First-principles data

| Compound | Space group | System | Functional | Remark | Result |
|---|---|---|---|---|---|
| Li3InGa2O6 | C2/m | - | r2SCAN+rVV10 | - | compression modulus 129 GPa |
| Ta2ReN(10-17) slab | R-3m | - | r²SCAN | - | vacuum work function 4.2 eV |
| PtCuSi2 | P2_1/m | - | r²SCAN | - | heat of formation -0.3 eV per atom |
| LaNiZn | Pnma | (101) surface | r²SCAN | - | N adsorption energy (r2SCAN) -1.37 eV |
| NaRh5P3 | Cmcm | - | r²SCAN | - | compression modulus 155 GPa |
| Zr2Fe3Pd | R-3m | - | r²SCAN | - | heat of formation -0.3 eV per atom |
| Fe4Pt5 | I4/mmm | - | r²SCAN | the magnetic order is undecided | largest atomic magnetic moment 3.34 μB; magnetization 1.36 T; magnitude of the spin polarization at the Fermi level 52 %; energy advantage of parallel spin alignment over the best alternative arrangement 2 meV per magnetic atom |
| K2Nb5O8(001) slab | P4mm | - | r²SCAN | - | surface formation energy 0.6 J m⁻² |